tantalum sulfide (TaS2), ultrathin sheet
functional: RPBE
density of states within about 0.4 eV of the Fermi level: 0.440 states/eV per atom